compound, symmetry, system, functional, remark, result
FeAsSe, P21/c, temperature: 300, Boltzmann equation in r2SCAN, -, "κl,avg at T = 300 K (r²SCAN) 24.9 W m⁻¹ K⁻¹"
hexagonal SrLiPO4, "P6_3, #173", -, r2SCAN+rVV10, without LO-TO splitting, maximum zone-center phonon frequency (no LO-TO splitting) 1130 1/cm
tetragonal AgKSb, "P4/nmm, #129", -, r²SCAN, -, cell volume per atom 30 Å3/atom
Sr2ScSbO6, P21/c, -, r²SCAN, -, cell volume per atom 13 Å3/atom